Si2OI6 (R-3) by r2SCAN → net magnetic moment 0.0 μB/atom
Nb2BeB2 (P4/mbm) by r2SCAN → net magnetic moment 0.0 μB/atom
MnCo2As2 (P4mm) by r2SCAN+rVV10 → net magnetic moment 0.7 μB/atom
GaS2 (Ima2) by r2SCAN+rVV10 → net magnetic moment 0.0 μB/atom
Na2FeIrO6 (P21/c) by r2SCAN+U (remark: the magnetic order is undecided) → net magnetic moment 0.0 μB/atom
Sc3FeRu4 (P4/mmm) by r2SCAN → net magnetic moment 0.0 μB/atom
MgIn2Ga (P2_1/m) by r2SCAN → net magnetic moment 0.0 μB/atom
silica (SiO2) (C2/m) by r2SCAN → net magnetic moment 0.0 μB/atom
ordered PdSe0.5S0.5 (P4_2/mcm) by r2SCAN+rVV10 → net magnetic moment 0.0 μB/atom
Mg5SiP2 (P6_3/mmc) by r2SCAN+rVV10 → net magnetic moment 0.0 μB/atom
NiMo6Te6 (C2/m) by r2SCAN+rVV10 → net magnetic moment 0.0 μB/atom
ordered Sr0.8Ca0.2O (I4/m) by r2SCAN → net magnetic moment 0.0 μB/atom
SrCrF5 (P2_12_12_1) by r2SCAN+U (remark: the magnetic order is undecided) → net magnetic moment 0.0 μB/atom
CoMnCr2Te6 (P-31m) by r2SCAN → net magnetic moment 1.0 μB/atom
Hf2WO7 (P-1) by r2SCAN → net magnetic moment 0.0 μB/atom
Ni3VO5 (P2_1/m) by r2SCAN+U → net magnetic moment 0.3 μB/atom
V2WO7 (P2_1) by r2SCAN+U+rVV10 (remark: the magnetic order is undecided) → net magnetic moment 0.1 μB/atom
Li2NbN2F (P-3m1) by r2SCAN → net magnetic moment 0.0 μB/atom
Bi2SnO4 (P4_2/mbc) by r2SCAN+rVV10 → net magnetic moment 0.0 μB/atom
InC2 (P2_1/c) by r2SCAN+rVV10 → net magnetic moment 0.0 μB/atom
Ta3C2O2 (P-3m1) by r2SCAN+rVV10 (remark: the magnetic order is undecided) → net magnetic moment 0.1 μB/atom
Cs2Ag2BeAs2 (C2/m) by r2SCAN → net magnetic moment 0.0 μB/atom
Li2AgF6 (C2/m) by r2SCAN → net magnetic moment 0.0 μB/atom
CoNb2Mo2S8 (Imm2) by r2SCAN+rVV10 → net magnetic moment 0.0 μB/atom
KV3Si6O17 (Cc) by r2SCAN+U+rVV10 → net magnetic moment 0.0 μB/atom
BaAg3GaSe4 (C2/m) by r2SCAN → net magnetic moment 0.0 μB/atom
Fe6CoRh5 (Immm) by r2SCAN → net magnetic moment 2.2 μB/atom
MnFeO2(OH) (P-3m1) by r2SCAN+U+rVV10 → net magnetic moment 0.0 μB/atom
Hf6Zr2C (R-3m) by r2SCAN → net magnetic moment 0.0 μB/atom
W2SiO6 (Cm) by r2SCAN → net magnetic moment 0.0 μB/atom
CdAt2 (P4_2/nmc) by r2SCAN+rVV10 → net magnetic moment 0.0 μB/atom
CuCoAuSe3 (P21/m) by r2SCAN+rVV10 → net magnetic moment 0.0 μB/atom